Simulation summary

| Crystal | Method | Remark | Thermochemical reaction threshold ΔE(0 K) [eV] |
|---|---|---|---|
| the gas-phase dissociative electron attachment e⁻ + SiEt2Cl2 → SiEt2Cl⁻ + Cl | CCSD(T)//ωB97X-D3(BJ) | not checked against measurements | 3.30 |
| polar dissociation of an isolated MoO2Cl(NH2) molecule to MoOCl(NH2)⁺ and O⁻ by electron impact | CCSD(T)//ωB97X-D3(BJ) | not checked against measurements; some of this molecule's thresholds have a large triples correction | 13.15 |